DFT results

crystal, case, functional, remark, result
isolated slab with 2 metal-atom layers built from bulk ferroelectric Pca21 Hf₀.₅Zr₀.₅O₂ in the (100) orientation, "spontaneous polarization along c, Hf/Zr/Hf/Zr plane sequence, top and bottom surfaces each with 2 H₂O added per 26 Å²", LDA on r²SCAN+rVV10 geometries, the same calculation in r2SCAN+rVV10 missed its lab check, "surface energy (mean of both faces, relative to the crystal and free H2O at 0 K) -0.5 J/m²"
unsupported (101) nanosheet comprising 8 cationic layers of t-ZrO₂ (P42/nmc), "bare slab, Miller indices for a 3.6 × 3.6 × 5.2 Å cell", PBEsol on r²SCAN+rVV10 geometries, not checked against measurements, surface energy (mean of both faces) 1.2 J/m²; energy relative to the bulk monoclinic (P21/c) phase 290.1 meV per cation; energy of the crystal that it was cut from relative to the bulk monoclinic (P21/c) phase 78.7 meV per cation; magnitude of the difference between its faces' vacuum levels 0.00 eV
isolated slab with 8 metal-atom layers built from bulk ferroelectric Pca21 HfO₂ in the (101) orientation, "c-axis polarization, 36 Å² cell, 4 H₂O added to each surface, 1 H⁺ relocated from the positively poled to the negatively poled surface", r²SCAN+rVV10, not checked against measurements, "surface energy (mean of both faces, relative to the crystal and free H2O at 0 K) -0.5 J/m²; energy relative to the bulk monoclinic (P21/c) phase and free H2O at 0 K -97.1 meV per cation; energy of the crystal that it was cut from relative to the bulk monoclinic (P21/c) phase 44.8 meV per cation; energy change from the bare film (per cell, taking up H2O, negative if favorable) -13.037 eV"